DFT results

r²SCAN+rVV10 gives amorphous Sb5Se61S34 (remark: a learned potential made the glass; this method failed its lab check; its conductivities tend to be low) an Allen-Feldman thermal conductivity at room temperature of 0.130 W/(m·K) and a thermal diffusivity κ/(ρc) at room temperature of 0.100 mm²/s.

r²SCAN+rVV10 gives non-crystalline AlN (remark: a learned potential made the glass; this method failed its lab check; its conductivities tend to be low) an Allen-Feldman thermal conductivity at room temperature of 1.67 W/(m·K) and a thermal diffusivity κ/(ρc) at room temperature of 0.716 mm²/s.

r²SCAN+rVV10 gives non-crystalline Ta–Zr–Hf–O (12.2 at.% Ta, 11.9 at.% Zr, 7.2 at.% Hf and 68.7 at.% O) (remark: a learned potential made the glass; this method failed its lab check; its conductivities tend to be low) an Allen-Feldman thermal conductivity at room temperature of 0.837 W/(m·K) and a thermal diffusivity κ/(ρc) at room temperature of 0.347 mm²/s.

r²SCAN+rVV10 gives non-crystalline Ta–Si–Ti–O (15.7 at.% Ta, 8 at.% Si, 7.1 at.% Ti and 69.3 at.% O) (remark: a learned potential made the glass; this method failed its lab check; its conductivities tend to be low) an Allen-Feldman thermal conductivity at room temperature of 0.705 W/(m·K) and a thermal diffusivity κ/(ρc) at room temperature of 0.331 mm²/s.

r²SCAN+rVV10 gives non-crystalline Sn–In–Ga–O (15.8 at.% Sn, 12.2 at.% In, 8.8 at.% Ga and 63.2 at.% O) (remark: a learned potential made the glass; this method failed its lab check; its conductivities tend to be low) an Allen-Feldman thermal conductivity at room temperature of 0.820 W/(m·K) and a thermal diffusivity κ/(ρc) at room temperature of 0.328 mm²/s.

r²SCAN+rVV10 gives non-crystalline Al–Nb–O (29.2 at.% Al, 7.7 at.% Nb and 63.1 at.% O) (remark: a learned potential made the glass; this method failed its lab check; its conductivities tend to be low) an Allen-Feldman thermal conductivity at room temperature of 1.26 W/(m·K) and a thermal diffusivity κ/(ρc) at room temperature of 0.511 mm²/s.

r²SCAN+rVV10 gives non-crystalline Si–Sr–O (29.8 at.% Si, 5.3 at.% Sr and 64.9 at.% O) (remark: a learned potential made the glass; this method failed its lab check; its conductivities tend to be low) an Allen-Feldman thermal conductivity at room temperature of 0.793 W/(m·K) and a thermal diffusivity κ/(ρc) at room temperature of 0.452 mm²/s.

r²SCAN+rVV10 predicts that non-crystalline Zr–Hf–Ta–Ti–O (10 at.% Zr, 9 at.% Hf, 7.4 at.% Ta, 5.8 at.% Ti and 67.9 at.% O) (remark: a learned potential made the glass; this method failed its lab check; its conductivities tend to be low) has an Allen-Feldman thermal conductivity at room temperature of 0.865 W/(m·K) and a thermal diffusivity κ/(ρc) at room temperature of 0.351 mm²/s.

r²SCAN+rVV10 gives non-crystalline SbSe (atomic ratio Sb:Se = 22:78) (remark: a learned potential made the glass; this method failed its lab check; its conductivities tend to be low) an Allen-Feldman thermal conductivity at room temperature of 0.141 W/(m·K) and a thermal diffusivity κ/(ρc) at room temperature of 0.108 mm²/s.

r²SCAN+rVV10 gives non-crystalline GeSbSe (atomic ratio Ge:Sb:Se = 9:16:75) (remark: a learned potential made the glass; this method failed its lab check; its conductivities tend to be low) an Allen-Feldman thermal conductivity at room temperature of 0.136 W/(m·K) and a thermal diffusivity κ/(ρc) at room temperature of 0.105 mm²/s.

r²SCAN+rVV10 gives non-crystalline Si–Ti–O (30.7 at.% Si, 2.7 at.% Ti and 66.7 at.% O) (remark: a learned potential made the glass; this method failed its lab check; its conductivities tend to be low) an Allen-Feldman thermal conductivity at room temperature of 0.917 W/(m·K) and a thermal diffusivity κ/(ρc) at room temperature of 0.558 mm²/s.

r²SCAN+rVV10 predicts that amorphous Al61P17B14Si8 oxide (remark: a learned potential made the glass; this method failed its lab check; its conductivities tend to be low) has an Allen-Feldman thermal conductivity at room temperature of 1.08 W/(m·K) and a thermal diffusivity κ/(ρc) at room temperature of 0.485 mm²/s.

r²SCAN+rVV10 gives non-crystalline GaSbSe (atomic ratio Ga:Sb:Se = 24:9:67) (remark: a learned potential made the glass; this method failed its lab check; its conductivities tend to be low) an Allen-Feldman thermal conductivity at room temperature of 0.169 W/(m·K) and a thermal diffusivity κ/(ρc) at room temperature of 0.120 mm²/s.

r²SCAN+rVV10 gives non-crystalline Zn–Ga–W–In–O (14 at.% Zn, 12.8 at.% Ga, 6.6 at.% W, 5.4 at.% In and 61.2 at.% O) (remark: a learned potential made the glass; this method failed its lab check; its conductivities tend to be low) an Allen-Feldman thermal conductivity at room temperature of 0.663 W/(m·K) and a thermal diffusivity κ/(ρc) at room temperature of 0.276 mm²/s.

r²SCAN+rVV10 gives amorphous Ta54Ti36Bi10 oxide (remark: a learned potential made the glass; this method failed its lab check; its conductivities tend to be low) an Allen-Feldman thermal conductivity at room temperature of 0.770 W/(m·K) and a thermal diffusivity κ/(ρc) at room temperature of 0.326 mm²/s.

r²SCAN+rVV10 gives non-crystalline Hf–Si–Al–O–N (20.4 at.% Hf, 9.4 at.% Si, 7.9 at.% Al, 43.6 at.% O and 18.7 at.% N) (remark: a learned potential made the glass; this method failed its lab check; its conductivities tend to be low) an Allen-Feldman thermal conductivity at room temperature of 0.752 W/(m·K) and a thermal diffusivity κ/(ρc) at room temperature of 0.316 mm²/s.

r²SCAN+rVV10 predicts that non-crystalline Si–Ge–Al–O (24.2 at.% Si, 5.1 at.% Ge, 4.8 at.% Al and 65.9 at.% O) (remark: a learned potential made the glass; this method failed its lab check; its conductivities tend to be low) has an Allen-Feldman thermal conductivity at room temperature of 0.813 W/(m·K) and a thermal diffusivity κ/(ρc) at room temperature of 0.474 mm²/s.

r²SCAN+rVV10 predicts that amorphous Al46Zr30Si15Hf9 oxide (remark: a learned potential made the glass; this method failed its lab check; its conductivities tend to be low) has an Allen-Feldman thermal conductivity at room temperature of 0.994 W/(m·K) and a thermal diffusivity κ/(ρc) at room temperature of 0.415 mm²/s.

r²SCAN+rVV10 predicts that amorphous As38Ge27Se35 (remark: a learned potential made the glass; this method failed its lab check; its conductivities tend to be low) has an Allen-Feldman thermal conductivity at room temperature of 0.167 W/(m·K) and a thermal diffusivity κ/(ρc) at room temperature of 0.115 mm²/s.

r²SCAN+rVV10 predicts that amorphous C56B35H9 at 2.450 g/cm³ (remark: a learned potential made the glass; this method failed its lab check; its conductivities tend to be low) has an Allen-Feldman thermal conductivity at room temperature of 1.73 W/(m·K) and a thermal diffusivity κ/(ρc) at room temperature of 0.774 mm²/s.

r²SCAN+rVV10 predicts that non-crystalline Bi–Ti–Te–O (9.8 at.% Bi, 2.4 at.% Ti, 22.7 at.% Te and 65 at.% O) (remark: a learned potential made the glass; this method failed its lab check; its conductivities tend to be low) has an Allen-Feldman thermal conductivity at room temperature of 0.477 W/(m·K) and a thermal diffusivity κ/(ρc) at room temperature of 0.235 mm²/s.

r²SCAN+rVV10 gives non-crystalline Zr–La–O–N (23.4 at.% Zr, 15.6 at.% La, 42.7 at.% O and 18.3 at.% N) (remark: a learned potential made the glass; this method failed its lab check; its conductivities tend to be low) an Allen-Feldman thermal conductivity at room temperature of 0.786 W/(m·K) and a thermal diffusivity κ/(ρc) at room temperature of 0.362 mm²/s.

r²SCAN+rVV10 predicts that amorphous Ge6Se60Te34 (remark: a learned potential made the glass; this method failed its lab check; its conductivities tend to be low) has an Allen-Feldman thermal conductivity at room temperature of 0.132 W/(m·K) and a thermal diffusivity κ/(ρc) at room temperature of 0.108 mm²/s.

r²SCAN+rVV10 gives non-crystalline InSeS (atomic ratio In:Se:S = 6:67:27) (remark: a learned potential made the glass; this method failed its lab check; its conductivities tend to be low) an Allen-Feldman thermal conductivity at room temperature of 0.131 W/(m·K) and a thermal diffusivity κ/(ρc) at room temperature of 0.100 mm²/s.